Simulation summary

NaBiTi2O6 (R3), neutral O vacancy | r2SCAN | total magnetic moment change ΔM upon vacancy formation: 0.00 Bohr magnetons